Computed values

r2SCAN on HSE06 geometries run on monoclinic ZrO2 (P21/c, #14), Cl_O-Ta_Zr associate, charge 0, spin 1, on the O site with 3 Zr at a mean 2.09 Å, about C1 symmetry, nucleus: O with 3 Zr at 2.15 to 2.21 Å and 1 Ta at 2.16 Å, 2.16 Å from the atom with the most spin (remark: the sign means little, as η is near 1) finished: ¹⁷O NQCC = -0.80 MHz
HSE06 hybrid DFT run on m-HfO2, Ca_Hf-Nb_Hf associate, charge -2, spin 1/2, about C1 symmetry, nucleus: O with 1 Hf at 1.98 Å, 1 Nb at 1.99 Å and 1 Ca at 2.33 Å, 1.99 Å from the atom with the most spin (remark: the sign means little, as η is near 1) finished: ¹⁷O NQCC = 1.94 MHz, nuclear quadrupole coupling asymmetry η = 0.96